| Compound | Space group | Functional | Enthalpy of formation [eV atom⁻¹] |
|---|---|---|---|
| tetragonal intermetallic YHf2Ga9 | P4/mmm | DFT (r2SCAN) | -0.43 |
| triclinic C12H12CuN2O8 | P-1 | r2SCAN+rVV10 | -0.54 |